We ran r2SCAN+rVV10 on cubic NdCd(100) with a hexagonal Sc5Si3(10-10) overlayer and found that its work of separation is 2.17 J m-2, its shortest interfacial contact distance is 2.95 Å and its contact potential is 1.76 eV.